ZnNi3(P2O7)2 [P2_1/c]
functional: r2SCAN+U shifted to the HSE06 gap
refractive index at long wavelengths: 1.75
electronic permittivity: 3.05
refractive index at 589 nm: 1.76
birefringence at long wavelengths: 0.003
birefringence at 589 nm: 0.004
Abbe number: 60

SrBiFeTiO6 [R3]
functional: r2SCAN+U shifted to the HSE06 gap
refractive index at long wavelengths: 2.29
electronic permittivity: 5.26
refractive index at 589 nm: 2.39
birefringence at long wavelengths: 0.070
birefringence at 589 nm: 0.088
Abbe number: 17

RbEuPO4 [Pnma]
functional: r2SCAN shifted to the HSE06 gap
refractive index at long wavelengths: 1.70
electronic permittivity: 2.87
refractive index at 589 nm: 1.72
birefringence at long wavelengths: 0.012
birefringence at 589 nm: 0.012
Abbe number: 46

Rh2SeSBr2 [Cm]
functional: r2SCAN+rVV10 shifted to the HSE06 gap
refractive index at long wavelengths: 3.03
electronic permittivity: 9.15
refractive index at 589 nm: 3.72
birefringence at long wavelengths: 0.504
birefringence at 589 nm: 0.556
onset of direct absorption at 1 per μm: 2.04 eV

CeScS3 [Pnma]
functional: r2SCAN shifted to the HSE06 gap
refractive index at long wavelengths: 2.45
electronic permittivity: 5.99
refractive index at 589 nm: 2.57
birefringence at long wavelengths: 0.043
birefringence at 589 nm: 0.048
Abbe number: 14

Ba4SrMo3O12 [Immm]
functional: r2SCAN+U shifted to the HSE06 gap
refractive index at long wavelengths: 2.41
electronic permittivity: 5.82
refractive index at 589 nm: 2.39
birefringence at long wavelengths: 0.031
birefringence at 589 nm: 0.534
onset of direct absorption at 1 per μm: 1.58 eV

Rb2LiGdCl6 [Fm-3m]
functional: r2SCAN+rVV10 shifted to the HSE06 gap
refractive index at long wavelengths: 1.65
electronic permittivity: 2.73
refractive index at 589 nm: 1.67
Abbe number: 53
onset of direct absorption at 1 per μm: 6.23 eV
computed onset above band gap: 0.08 eV

Sr2PaVS6 [P2_1/c]
functional: r2SCAN shifted to the HSE06 gap
refractive index at long wavelengths: 2.63
electronic permittivity: 6.89
refractive index at 589 nm: 2.61
birefringence at long wavelengths: 0.092
birefringence at 589 nm: 0.284
onset of direct absorption at 1 per μm: 1.87 eV